First-principles data

[PET-OMat-S+D3(BJ) (machine-learned potential)] tetragonal YAlN₂ (I4₁/amd, No. 141): atomic volume = 12 A^3/atom
[PBE+U] Cr2HfO5 (C2/c): formation energy = -2.9 eV per atom
[PBE+D3(BJ)] trigonal LaIBr (P3̄m1, No. 164), P-3m1 order with 10% unlike pairs: mass density = 5.339 g/cm^3, mean nearest-neighbor separation = 3.106 Å
[PBE] orthorhombic Sc₄Ni₇Si₂ (Pbam, No. 55): maximum atom-resolved spin moment = 0.000 μ_B
[r2SCAN] orthorhombic Cd₂HgS₃ (Imm2, No. 44): lowest optical-branch frequency at the BZ center (negative for an imaginary mode) = 30.53 1/cm
[PBEsol] orthorhombic NbMoN₂ (Pmm2, No. 25): atomic volume = 10 A^3/atom
[r2SCAN] CaF2-type NiSi₂, -2.4% biaxial strain in the (110) plane, other dimensions held: electronic density of states near the Fermi level (within about 0.2 eV) = 0.254 states/eV per atom, mean carrier speed at the Fermi energy = 6.316 10⁵ m/s
[PBE+D3(BJ)] trigonal SbTaAs₂Cl₂ (P3m1, No. 156), at 8 GPa: unit cell dimension a = 3.090 Å, cell parameter along the c axis = 13.53 Å, mass density = 7.769 g/cm^3, mean nearest-neighbor separation = 2.696 Å, shortest Sb–neighbor distance in the first coordination shell = 2.782 Å, longest Sb bond length in the first coordination shell = 2.911 Å
[CHGNet 0.3.0 (machine-learned potential)] ordered Sn₀.₅Ge₀.₅Se, sheet, +1.6% uniaxial strain in its plane, at right angles to a shortest lattice vector (remark: without LO-TO splitting): highest phonon wavenumber at q = 0 (without LO–TO splitting) = 175 1/cm
[revPBE] SnSSe, sheet: conduction band minimum below the vacuum level = 5.3 eV
[PBEsol] orthorhombic CrTaO₄ (Pmn2₁, No. 31): mass density = 6.977 g/cm^3, mean nearest-neighbor separation = 1.908 Å, unit cell dimension a = 3.031 Å, cell length b = 9.915 Å, cell parameter along the c axis = 4.703 Å, average of the 6 shortest interatomic distances from the Ta site = 1.999 Å
[r2SCAN] trigonal Cu₂AuCl₃ (P3̄m1, No. 164) (remark: doubtful): electronic density of states near the Fermi level (within about 0.2 eV) = 0.187 states/eV per atom
[PET-OMat-S (machine-learned potential)] orthorhombic ordered Pb₃SnSe₁.₅Te₂.₅ (Amm2, No. 38): formation energy = -0.4 eV per atom
[optB88-vdW] monoclinic CoNi₃Si₄ (Pm, No. 6) (remark: doubtful: it includes the strain energy of another functional's geometry): formation energy = -0.4 eV per atom
[PBE] Ga3P2As (Cc): electron band mass = 0.07 m0
[PBE] trigonal SbAlPAs (P3m1, No. 156): formation energy = -0.1 eV per atom